DFT results

formula & symmetry & method & bulk modulus [GPa] \\
\hline
TiNi6P4 & P-6m2 & SevenNet-l3i5 (machine-learned potential) & 205 \\
BaNiSO & #63 & CHGNet 0.3.0 (machine-learned potential) & 41 \\
RbSrBiBr$_6$ & #149 & DFT (PBEsol) & 10 \\
Cs2RbK3At6 & Cm & PET-MAD-S 1.6 (machine-learned potential) & 8 \\
Cs$_2$HgS$_2$ & #139 & PET-OMat-S (machine-learned potential) & 12 \\
ScCu$_4$Zn & #216 & PET-OMat-S (machine-learned potential) & 111 \\
Hf$_5$Cd & #123 & HSE06 hybrid DFT & 102 \\
BaCa3Te4 & Pm-3m & MACE-MPA-0 (machine-learned potential) & 35 \\